- WMoS4, 2D form, biaxial strain ε_∥ = +1%: DFT (PBE) E_strained − E_unstrained 2.694 meV atom⁻¹, mean normal membrane stress (tension positive) 1.617 N/m
- In3GaSe4, sheet, +2% biaxial strain in its plane: PET-MAD-S 1.6+D3(BJ) (machine-learned potential) E_strained − E_unstrained 6.171 meV atom⁻¹, mean normal membrane stress (tension positive) 1.400 N/m
- rhombohedral Al4C3 [R-3m], +3% biaxial strain in the (0001) plane, other dimensions held: WC E_strained − E_unstrained 26.98 meV atom⁻¹, mean in-plane stress σ_∥ (positive = tensile) 11.48 GPa
- GeSi2N4 [Pm], uniaxial strain ε = +1.6% along [100]: GFN1-xTB (tight binding) E_strained − E_unstrained 1.493 meV atom⁻¹, uniaxial stress (+ tensile, − compressive) 2.588 GPa
- Ti2Ta2NbCo5 [P4/mmm], +1.5% biaxial strain in the (110) plane: PET-OMAD-S (machine-learned potential) E_strained − E_unstrained 3.809 meV atom⁻¹, mean in-plane stress σ_∥ (positive = tensile) 3.022 GPa
- PbSn4S5 [I4/mmm], -1% uniaxial strain along [110]: DFT (PBEsol) E_strained − E_unstrained 1.222 meV atom⁻¹, uniaxial stress (+ tensile, − compressive) -1.594 GPa
- BaSr2Ti2SnO9 [P3m1], +3% biaxial strain parallel to (11-20): DFT (PBE) E_strained − E_unstrained 16.30 meV atom⁻¹, mean in-plane stress σ_∥ (positive = tensile) 6.287 GPa
- NaCuO [I4/mmm], -4.5% biaxial strain parallel to (100): DFT (PBE) E_strained − E_unstrained 17.55 meV atom⁻¹, mean in-plane stress σ_∥ (positive = tensile) -4.074 GPa
- Sn2GeSiO8 [Cmmm], uniaxial strain ε = -0.75% along [010]: SevenNet-l3i5+D3(BJ) (machine-learned potential) E_strained − E_unstrained 0.777 meV atom⁻¹, uniaxial stress (+ tensile, − compressive) -3.196 GPa
- SnSi3Ge4 [I-42m], +2.4% shear strain between [001] and [110]: DFT (PBEsol) E_strained − E_unstrained 2.474 meV atom⁻¹, shear stress σ_s 1.447 GPa
- Bi2Ru2O7 [Fd-3m], +1% biaxial strain in the (001) plane, other dimensions held: PET-OMat-S+D3(BJ) (machine-learned potential) E_strained − E_unstrained 2.977 meV atom⁻¹, mean in-plane stress σ_∥ (positive = tensile) 3.771 GPa
- MgZn3O4 [Cm], +1% uniaxial strain along [001], other dimensions held: SevenNet-l3i5 (machine-learned potential) E_strained − E_unstrained 0.709 meV atom⁻¹, uniaxial stress (+ tensile, − compressive) 1.829 GPa
- ScInN2 [R-3m], uniaxial strain ε = +1.5% along [0001]: DFT (PBE) E_strained − E_unstrained 2.575 meV atom⁻¹, uniaxial stress (+ tensile, − compressive) 4.585 GPa
- In3Al5Sb8 [Cm], +1% biaxial strain parallel to (010): CHGNet 0.3.0 (machine-learned potential) E_strained − E_unstrained 0.462 meV atom⁻¹, mean in-plane stress σ_∥ (positive = tensile) 0.262 GPa
- Mo2SSe3, sheet, -1.5% biaxial strain in its plane: GFN1-xTB (tight binding) E_strained − E_unstrained 4.493 meV atom⁻¹, mean normal membrane stress (tension positive) -1.531 N/m
- γ-GaSe [R3m], +1.2% biaxial strain in the (0001) plane: PET-OMAD-S+D3(BJ) (machine-learned potential) E_strained − E_unstrained 2.281 meV atom⁻¹, mean in-plane stress σ_∥ (positive = tensile) 1.323 GPa
- GeIn2Te4, 2D form, biaxial strain ε_∥ = +0.75%: PET-MAD-S 1.6 (machine-learned potential) E_strained − E_unstrained 0.942 meV atom⁻¹, mean normal membrane stress (tension positive) 0.886 N/m
- MgAl [P2/m], uniaxial strain ε = -0.5% along [001]: DFT-LDA E_strained − E_unstrained 0.086 meV atom⁻¹, uniaxial stress (+ tensile, − compressive) -0.207 GPa
- TiSnSe4 [Imma], -0.75% biaxial strain parallel to (001): PET-MAD-S 1.6 (machine-learned potential) E_strained − E_unstrained 0.606 meV atom⁻¹, mean in-plane stress σ_∥ (positive = tensile) -0.516 GPa
- Ta3NbO10 [Pmm2], -1% biaxial strain parallel to (100): PET-OMAD-S (machine-learned potential) E_strained − E_unstrained 4.159 meV atom⁻¹, mean in-plane stress σ_∥ (positive = tensile) -5.569 GPa
- Mn2P2S3Te3, 2D form, biaxial strain ε_∥ = +4%: SevenNet-0 (machine-learned potential) E_strained − E_unstrained 14.88 meV atom⁻¹, mean normal membrane stress (tension positive) 1.590 N/m
- A15 V3Pt, under biaxial strain of +3% in the (110) plane, other dimensions fixed: DFT (PBE) (remark: doubtful) E_strained − E_unstrained 35.61 meV atom⁻¹
- spinel MgGa2O4 [Fd-3m], +3% biaxial strain in the (001) plane: DFT-LDA E_strained − E_unstrained 10.94 meV atom⁻¹, mean in-plane stress σ_∥ (positive = tensile) 5.789 GPa
- YAg4In [F-43m], under biaxial strain of -1.5% in the (001) plane, other dimensions fixed: DFT-LDA E_strained − E_unstrained 6.970 meV atom⁻¹, mean in-plane stress σ_∥ (positive = tensile) -4.101 GPa
- Ni3Al5 [P4/mmm], -2% biaxial strain parallel to (001): PET-MAD-S 1.6 (machine-learned potential) E_strained − E_unstrained 2.685 meV atom⁻¹, mean in-plane stress σ_∥ (positive = tensile) -1.881 GPa
- LiBeAs [P4/nmm], +0.75% biaxial strain parallel to (110): PBEsol+D3(BJ) E_strained − E_unstrained 0.448 meV atom⁻¹, mean in-plane stress σ_∥ (positive = tensile) 0.689 GPa
- GeSiC2 [P3m1], under biaxial strain of +3.6% in the (11-20) plane, other dimensions fixed: GFN1-xTB (tight binding) E_strained − E_unstrained 40.67 meV atom⁻¹, mean in-plane stress σ_∥ (positive = tensile) 14.16 GPa
- FeSi-type OsSi [P213], -2% biaxial strain in the (111) plane: DFT (PBEsol) E_strained − E_unstrained 17.61 meV atom⁻¹, mean in-plane stress σ_∥ (positive = tensile) -10.58 GPa
- Hf2ZrTiO8 [P-42m], uniaxial strain ε = +0.8% along [100]: MACE-MPA-0+D3(BJ) (machine-learned potential) E_strained − E_unstrained 0.697 meV atom⁻¹, uniaxial stress (+ tensile, − compressive) 2.506 GPa
- MgZnSn2O6 [Pm], +1.5% strain along [010], no Poisson relaxation: rigid-ion Morse (force field) E_strained − E_unstrained 1.836 meV atom⁻¹, uniaxial stress (+ tensile, − compressive) 3.266 GPa
- SiCO4 [P2], +4.5% biaxial strain in the (001) plane, other dimensions held: DFT (PBEsol) E_strained − E_unstrained 27.35 meV atom⁻¹, mean in-plane stress σ_∥ (positive = tensile) 9.560 GPa
- Cd2Zn2S3Se [P3m1], -1.5% biaxial strain parallel to (0001): Stillinger-Weber (force field) E_strained − E_unstrained 4.589 meV atom⁻¹, mean in-plane stress σ_∥ (positive = tensile) -2.176 GPa